Calculated properties

At the PW91 level, LuTi₃N₄ [#221] (remark: doubtful: it includes the strain energy of another functional's geometry) shows a mixing enthalpy with respect to Fm3̄m LuN and Fm3̄m TiN of 125.4 meV per atom.